{"formula": "ZnAg3Y4 (110) surface", "sg": "No. 123", "case": "10.1 Å thick", "xc": "DFT-PBEsol", "work function [eV]": 3.40}
{"formula": "Zr3WN6", "sg": "Cmc21", "case": "V substituting for W, 1 in 4", "xc": "DFT-HSE06", "remark": "doubtful: it includes the strain energy of another functional's geometry", "substitution energy [eV]": 0.30}
{"formula": "IrLiF6", "sg": "No. 148", "case": "neutral Li-on-Ir antisite, 32-site supercell, all Δμ = 0 relative to the elemental phases", "xc": "DFT-PBEsol", "formation energy [eV]": 5.12}
{"formula": "NbBaP2O8", "sg": "No. 164", "case": "Sn atom occupying a P lattice site, 1 out of 6", "xc": "optB88-vdW", "density of states within about 0.4 eV of the Fermi level [states/eV per atom]": 0.011}
{"formula": "PtTaSi", "sg": "No. 216", "xc": "PET-OMat-S (machine-learned potential)", "volume [Å³ per atom]": 17.9}
{"formula": "HgAg2SiS4", "sg": "No. 31", "case": "Au atom occupying a Hg lattice site, 1 out of 4", "xc": "DFT-HSE06", "substitution energy [eV]": 1.68}
{"formula": "Rh6CaGe3Sb", "sg": "No. 187", "xc": "BEEF-vdW", "density of states within about 0.4 eV of the Fermi level [states/eV per atom]": 0.404}
{"formula": "Ga3P2As", "sg": "No. 21", "case": "neutral missing P atom (site 2 of 3), 24-site supercell, all Δμ = 0 relative to the elemental phases", "xc": "DFT (LDA)", "remark": "doubtful: it includes the strain energy of another functional's geometry", "formation energy [eV]": 3.37}
{"formula": "Sc2PBi", "sg": "No. 194", "xc": "PET-OMat-S (machine-learned potential)", "formation energy [eV per atom]": -1.08}
{"formula": "PdRhIr (10-10) surface", "sg": "No. 164", "case": "4.7 Å thick", "xc": "DFT (LDA)", "work function [eV]": 5.42}
{"formula": "ScKRbSbTe4", "sg": "No. 10", "xc": "DFT-r2SCAN", "formation energy [eV per atom]": -1.05}
{"formula": "Pt3Cr", "sg": "No. 194", "xc": "DFT-r2SCAN", "density [g/cm³]": 17.71, "mean distance to the nearest neighbour [Å]": 2.733, "lattice constant a [Å]": 5.472, "lattice constant c [Å]": 4.606, "mean distance from Cr to its 12 nearest neighbours [Å]": 2.764}
{"formula": "Ra3BaTe4", "sg": "No. 221", "xc": "r2SCAN+rVV10", "electron effective mass [electron masses]": 0.39}
{"formula": "AlAg12Mg3", "sg": "No. 123", "case": "neutral missing Ag atom (site 4 of 5), calculated in a cell of 32 atoms", "xc": "DFT-r2SCAN", "mean outward shift of the defect site's first shell of neighbours [Å]": -0.039, "largest shift of a host atom [Å]": 0.111}
{"formula": "ordered AlP0.6As0.4 (100) surface", "sg": "No. 5", "case": "13.2 Å thick", "xc": "DFT-PBEsol", "electron affinity [eV]": 4.77}
{"formula": "ordered SrTe1.5Se1.5", "sg": "No. 8", "xc": "DFT-PBEsol", "formation energy [eV per atom]": -0.96}
{"formula": "Pt4TiS3Se7", "sg": "No. 156", "case": "neutral Se-on-S antisite (site 3 of 3), 45-site supercell, all Δμ = 0 relative to the elemental phases", "xc": "HSE06+D3(BJ)", "remark": "doubtful: it includes the strain energy of another functional's geometry", "formation energy [eV]": -0.02}
{"formula": "NiCoRh2Sc4", "sg": "No. 12", "xc": "DFT (LDA)", "density of states within about 0.4 eV of the Fermi level [states/eV per atom]": 0.600}
{"formula": "SrCaCu2F8", "sg": "I-4", "case": "neutral Cu interstitial, 24-atom cell", "xc": "LDA+U", "net spin moment of the cell [μB]": 3, "largest spin moment on one atom [μB]": 0.676}
{"formula": "In5P3S3", "sg": "No. 6", "case": "Tl atom occupying an In lattice site (next to 1 P and 3 S), 1 out of 15", "xc": "PET-OMat-S (machine-learned potential)", "substitution energy [eV]": 1.10}
{"formula": "Pd2LaBaSb2 (11-20) surface", "sg": "No. 164", "case": "4.6 Å thick", "xc": "MACE-MPA-0 (machine-learned potential)", "surface energy [J/m²]": 0.80}
{"formula": "A15 SnV3", "sg": "No. 223", "case": "Sc atom occupying a Sn lattice site, 1 out of 8", "xc": "DFT-HSE06", "density of states within about 0.4 eV of the Fermi level [states/eV per atom]": 0.808}
{"formula": "MoV2Nb8 (110) surface", "sg": "No. 12", "case": "8.7 Å thick", "xc": "DFT-PBEsol", "density of states within about 0.2 eV of the Fermi level [states/eV per atom]": 1.239}
{"formula": "Ti2Pd2In", "sg": "P4/mbm", "case": "(100) surface, 14.7 Å film", "xc": "HISS", "work function [eV]": 3.81}